DFT results

We ran r2SCAN+rVV10 on C7H15NO10Zn (P-1) and found that its electron effective mass is 3.80 mₑ. When Ca2Fe2N3 (C2/m) is calculated with HSE06, the calculated energy gap is 1.4 eV. We ran r2SCAN shifted to the HSE06 gap on Ba3PbHf2O9 (No. 164) and found that its direct absorption onset at α = 1 μm⁻¹ is 4.75 eV, its calculated optical absorption onset relative to Eg is 0.27 eV, its direct absorption onset at α = 10 μm⁻¹ is 4.87 eV, its direct absorption coefficient at 589 nm is 0.00 per μm and its theoretical maximum power conversion efficiency of a 0.5 μm thick solar cell from direct absorption is 0.0 %. We ran r²SCAN on NbMnPd2 (No. 123) and found that its niobium 4d occupation number per atom is 4.2, its occupied Nb 4d band centre relative to EF is -2.77 eV, its manganese 3d occupation number per atom is 5.6, its occupied Mn 3d band centre relative to EF is -2.79 eV, its palladium 4d occupation number per atom is 9.2 and its occupied Pd 4d band centre relative to EF is -3.85 eV. When Ce3Al (P63/mmc) is calculated with r²SCAN, the average Bader volume of Ce is 26.4 Å3 and the average Bader volume of Al is 26.6 Å3. When K3Ho3PaS8 (No. 166) is calculated with r2SCAN+rVV10 (remark: 4f levels left out), the energy above the convex hull is 21 meV per atom, the calculated density is 4.49 g/cm^3, the net non-4f magnetic moment is 0.00 μB per formula unit and the SOC-corrected formation energy is -2.120 eV atom⁻¹. We ran r²SCAN on Ca2YPtO6 (No. 14) and found that its Ca-site Vzz is -2.56 ×10²¹ V/m², its ηQ(Ca) is 0.53, its magnitude of the Ca quadrupole coupling constant is 2.53 MHz, its highest Ca NQR frequency is 0.525 MHz, its Y-site Vzz is 2.42 ×10²¹ V/m² and its ηQ(Y) is 0.90. When WCr5 (Cmmm) is calculated with r²SCAN, the interband part of Im ε(ω) at a photon energy of 3 eV is 30 and the interband part of Im ε(ω) at a photon energy of 5 eV is 14. We ran r²SCAN on Y2Pt6Ga (No. 12) and found that its interband part of Im ε(ω) at a photon energy of 3 eV is 14 and its interband part of Im ε(ω) at a photon energy of 5 eV is 7.3. When YCrF6 (No. 12) is calculated with r2SCAN+U+rVV10, the energy above the convex hull is 117 meV per atom and the calculated density is 4.16 g/cm^3. When K5CuO2S (No. 123) is calculated with r2SCAN+rVV10, the mean atomic volume is 26 Å^3/atom. When Cs2CeHo2Se6 (No. 12) is calculated with r2SCAN+rVV10 (remark: 4f levels left out), the calculated Eg^dir is 1.13 eV. When FrSeF6 (No. 166) is calculated with r²SCAN, the maximum spin moment within an atomic sphere is 0.16 μ_B. We ran r²SCAN on Ca4GaAl (No. 216) and found that its calculated energy gap is 0.0 eV. When MgCoBr4 (No. 12) is calculated with r2SCAN+U+rVV10, the average Bader volume of Mg is 5.8 Å3, the average Bader volume of Co is 11.6 Å3 and the average Bader volume of Br is 34.1 Å3. When Li2NpPuN4 (No. 119) is calculated with r²SCAN, the effective density of states in the valence band at 300 K is 9.4e+18 cm^-3, the spacing between the uppermost valence band and the next one of like spin is 0.47 eV and the energy offset to the valence-band maximum of the other spin channel is 0.81 eV.